crystal, case, method, ⁶⁷Zn quadrupolar coupling constant CQ [MHz], integrated spin magnetization in the atom's Voronoi volume [electrons]
ZnO, "H interstitial defect adjacent to a Zn vacancy (Hᵢ–V_Zn), charge 0, spin 1/2, about C1 symmetry, nucleus: Zn with 4 O at 1.93 to 2.01 Å, 2.01 Å from the atom with the most spin", r²SCAN on HSE06 geometries, 10.9, 0.015